[DFT (r2SCAN)] La2C2Bi (C2/c, monoclinic): La 5d orbital occupancy per atom = 1.8, centre of gravity of the occupied La 5d states with respect to the Fermi energy = -2.68 eV, La 4f orbital occupancy per atom = 0.2, centre of gravity of the occupied La 4f states with respect to the Fermi energy = -1.73 eV, C 2p orbital occupancy per atom = 3.0, centre of gravity of the occupied C 2p states with respect to the Fermi energy = -4.56 eV
[r²SCAN with spin–orbit coupling] Ra2TeS (R-3m, rhombohedral): VB split-off energy = 0.69 eV, hole-band spin splitting = 0.00 meV, spin-splitting parameter α of the valence band = 0.00 eV Å, conduction-band spin splitting Δc = 0.00 meV, k-linear conduction-band spin-splitting coefficient = 0.00 eV Å
[DFT (r2SCAN)] La3Pd8Ga3 (C2/m): nearest-neighbour bond length d(Pd–Ga) = 2.52 angstrom, nearest-neighbour bond length d(La–Pd) = 2.99 angstrom
[r²SCAN+U shifted to the HSE06 gap] Cs2UBr5F (Cm, monoclinic): RI (589 nm, ⊥ bc plane) = 1.72, index of refraction along b at a wavelength of 589 nm = 1.74, index of refraction for c-polarized light (589 nm) = 1.74
[DFT (r2SCAN)] Zr2CuGa3 (P63/mmc): Zr 4d orbital occupancy per atom = 3.1, centre of gravity of the occupied Zr 4d states with respect to the Fermi energy = -1.86 eV, Cu 3d orbital occupancy per atom = 9.7, centre of gravity of the occupied Cu 3d states with respect to the Fermi energy = -3.50 eV, Ga 4s orbital occupancy per atom = 1.0, centre of gravity of the occupied Ga 4s states with respect to the Fermi energy = -7.19 eV
[r²SCAN+rVV10] LiAuI6 (P-1, triclinic): average electron effective mass = 1.20 m_e
[r²SCAN+rVV10] CaLa2HfAs4 (P2/m, monoclinic): La 5d orbital occupancy per atom = 2.0, La 4f orbital occupancy per atom = 0.2, centre of gravity of the occupied La 4f states with respect to the Fermi energy = -1.35 eV, Hf 5d orbital occupancy per atom = 2.7, As 4s orbital occupancy per atom = 1.6, centre of gravity of the occupied As 4s states with respect to the Fermi energy = -10.01 eV
[DFT (r2SCAN)] CaH2P4O12 (P21/c): H 1s orbital occupancy per atom = 0.4, band center ε_1s − E_VBM of occupied H states = -7.67 eV, P 3p orbital occupancy per atom = 1.1, band center ε_3p − E_VBM of occupied P states = -5.57 eV, O 2p orbital occupancy per atom = 5.0, band center ε_2p − E_VBM of occupied O states = -2.73 eV